| formula | symmetry | theory | remark | energy of formation [eV per atom] |
|---|---|---|---|---|
| ordered InTe0.5Se0.5 | No. 187 | rev-vdW-DF2 | - | -0.37 |
| SrIrCuZn intermetallic | No. 160 | optB88-vdW | doubtful: it includes the strain energy of another functional's geometry | -0.23 |
| ordered Al1.5In0.5O3 | No. 8 | MACE-MPA-0 (machine-learned potential) | - | -2.74 |
| Sc2In4TeS7 | Pm | PET-OMAD-S (machine-learned potential) | doubtful: it includes the strain energy of another functional's geometry | -0.91 |